## tetragonal Ag-Zn-Ga compound AgZnGa [I4mm, tetragonal], Cd-for-Zn substitution, substituted fraction x = 1/9
r²SCAN results
unit cell dimension a: 3.515 Å
cell parameter along the c axis: 8.086 Å
mean distance between the dopant and its 10 nearest neighbours: 2.855 Å
relative change in mean atomic volume: 1.776 %

## SrMo6S8 [R-3], P substituting for S (3-fold site), 1 in 16
r²SCAN results
unit cell dimension a: 9.264 Å
cell parameter along the c axis: 11.70 Å
mean distance between the dopant and its 3 nearest neighbours: 2.411 Å
relative change in mean atomic volume: 0.227 %

## tetragonal Ba-Ca-Au compound BaCa2Au2 [I4/mmm, tetragonal]
r²SCAN results
unit cell dimension a: 4.843 Å
cell parameter along the c axis: 13.29 Å
mass density: 6.512 g/cc
average nearest-neighbour interatomic distance: 3.126 Å
separation of the closest pair of atoms: 2.891 Å

## tetragonal Hf-Zr-Mo-Zn compound HfZrMoZn [P4mm, tetragonal]
r²SCAN results
unit cell dimension a: 3.390 Å
cell parameter along the c axis: 6.407 Å

## orthorhombic Ge2 Si1 Sn3 [Pmm2, orthorhombic], P-for-Si substitution (site 1 of 2), substituted fraction x = 1/4
r²SCAN results
unit cell dimension a: 4.359 Å
b: 4.277 Å
cell parameter along the c axis: 18.21 Å
mean distance between the dopant and its 4 nearest neighbours: 2.560 Å
relative change in mean atomic volume: 0.269 %

## rhombohedral Sb1 Sc2 Te1 [R3m, rhombohedral]
r²SCAN results
unit cell dimension a: 4.091 Å
cell parameter along the c axis: 21.41 Å
mass density: 5.445 g/cc
average nearest-neighbour interatomic distance: 2.915 Å
separation of the closest pair of atoms: 2.865 Å

## NbS3-I [P-1], Ta substituting for Nb (site 1 of 2), 1 in 8
r²SCAN+D3(BJ) results
unit cell dimension a: 4.979 Å
b: 6.744 Å
cell parameter along the c axis: 9.146 Å
mean distance between the dopant and its 8 nearest neighbours: 2.543 Å
relative change in mean atomic volume: -0.012 %

## hexagonal C3 Ca3 Se1 [P-6m2, hexagonal]
HSE06 results
unit cell dimension a: 4.079 Å
cell parameter along the c axis: 9.241 Å
mass density: 2.933 g/cc
average nearest-neighbour interatomic distance: 2.124 Å
separation of the closest pair of atoms: 1.324 Å

## trigonal titanium tantalum tungsten nitride (TiTa2WN4) [P3m1, trigonal], Sb-for-Ta substitution (site 2 of 2), x_Sb = 25%
r²SCAN results
unit cell dimension a: 2.935 Å
cell parameter along the c axis: 11.94 Å
mean distance between the dopant and its 6 nearest neighbours: 2.716 Å
relative change in mean atomic volume: 7.517 %

## triclinic C2 Ge4 Si5 Sn1 [P1, triclinic]
PBEsol results
unit cell dimension a: 3.494 Å
b: 5.876 Å
cell parameter along the c axis: 10.43 Å

## orthorhombic Cu2 S1 Se2 Si1 [Cmc21, orthorhombic]
HSE06 results
unit cell dimension a: 11.52 Å
b: 6.635 Å
cell parameter along the c axis: 6.222 Å
mass density: 4.821 g/cc
average nearest-neighbour interatomic distance: 2.248 Å
separation of the closest pair of atoms: 2.198 Å

## BiTeS2O [P4/nmm]
r²SCAN results
unit cell dimension a: 3.965 Å
cell parameter along the c axis: 13.29 Å
mass density: 6.621 g/cc
average nearest-neighbour interatomic distance: 2.463 Å
separation of the closest pair of atoms: 2.344 Å

## tetragonal tantalum boride (Ta3B2) [P4/mbm, tetragonal]
r²SCAN results
unit cell dimension a: 6.183 Å
cell parameter along the c axis: 3.286 Å
expt.: a = 6.184 Å (U3Si2 type)

## tetragonal indium gallium arsenide (In4GaAs5) [I-4, tetragonal]
r²SCAN results
unit cell dimension a: 9.511 Å
cell parameter along the c axis: 6.021 Å

## triclinic indium gallium aluminum antimonide (InGaAl3Sb5) [P1, triclinic], Zn-for-Al substitution (site 3 of 3), substituted fraction x = 1/9
r²SCAN results
unit cell dimension a: 4.398 Å
b: 6.243 Å
cell parameter along the c axis: 11.66 Å
mean distance between the dopant and its 4 nearest neighbours: 2.635 Å
relative change in mean atomic volume: -0.583 %

## hexagonal Mn-Fe-Ga compound MnFe6Ga [P-6m2, hexagonal], Al-for-Fe substitution (site 2 of 2), substituted fraction x = 1/18
PBEsol results
remark: doubtful
unit cell dimension a: 5.014 Å
cell parameter along the c axis: 4.023 Å
mean distance between the dopant and its 12 nearest neighbours: 2.528 Å
relative change in mean atomic volume: 1.349 %